Computed values

## Nb2S3Te, free-standing 2D crystal, uniaxially strained by +0.8% along a shortest lattice vector
GGA-PBEsol results
density of electronic states g(E) within roughly 0.2 eV on either side of the Fermi level: 0.812 states/eV per atom
strain-induced change in total energy: 0.415 meV per atom
uniaxial membrane stress (negative in compression): 0.464 N/m